At the r2SCAN+rVV10 level, C14H12Cl2O2 (P-1) shows a bulk modulus of 13 GPa.